Calculated properties

DFT-HSE06 predicts that a C dangling bond back-bonded to three Si atoms near the interface of SiO2 on the polar faces of 4H-SiC (model 2) (0.8 Å into the 4H-SiC from interface 2, the C face, (000-1), of 4H-SiC against SiO2, total charge 0, reaction: C• + H2 → C-H + H) (remark: one path at one site in one model; this method missed its lab check) has an initial-state energy on the reaction path, measured from the bare neutral dangling bond and isolated H2 of -0.01 eV, a TS energy referenced to the separated reactants, neutral dangling bond and gas-phase H2 of 0.93 eV, a ΔE_FS vs. DB⁰ + H2(g) of 0.17 eV and an E(separated products) − E(separated reactants) of 0.16 eV.

DFT-HSE06 predicts that an N DB with two Si back bonds near the Si3N4/GaN interfaces on the polar faces (2.4 Å into the amorphous Si3N4 from interface 2, the N face, (000-1), of GaN against Si3N4, total charge 0, reaction: N• + H2 → N-H + H) (remark: one path at one site in one model; the released atom ends up bonded, not free; not checked against measurements) has an initial-state energy on the reaction path, measured from the bare neutral dangling bond and isolated H2 of 0.41 eV, a TS energy referenced to the separated reactants, neutral dangling bond and gas-phase H2 of 1.35 eV and an E(separated products) − E(separated reactants) of 0.33 eV.